Calculated properties

Tl4PoSe5 (I4/m) was studied in r2SCAN+rVV10, where its density of states at the Fermi level with spin-orbit coupling equals 0.49 per eV per atom.
Within r2SCAN+rVV10, BiSc2Sb (P6_3/mmc, No. 194) is found to have a density of states at the Fermi level with spin-orbit coupling of 0.21 per eV per atom.
Within DFT (r2SCAN), Ti4BiN2S (P-6m2, No. 187) is found to have a density of states at the Fermi level with spin-orbit coupling of 0.48 per eV per atom.
NiICl4 (C2/c, No. 15) was studied in r2SCAN+U+rVV10, where its density of states at the Fermi level with spin-orbit coupling equals 0.25 per eV per atom.
BiHf2P (P6_3/mmc, No. 194) was studied in DFT (r2SCAN), where its density of states at the Fermi level with spin-orbit coupling equals 0.21 per eV per atom.
In7Np (Fm-3m, No. 225) was studied in DFT (r2SCAN), where its density of states at the Fermi level with spin-orbit coupling equals 0.54 per eV per atom.
Within DFT (r2SCAN), PtMg2LaSi (I4mm, No. 107) is found to have a density of states at the Fermi level with spin-orbit coupling of 0.36 per eV per atom and a cohesive energy Ec including the spin-orbit interaction of 4.20 eV atom⁻¹.
Within DFT (r2SCAN), AgIr3Ba4 (Pm, No. 6) is found to have a density of states at the Fermi level with spin-orbit coupling of 0.21 per eV per atom.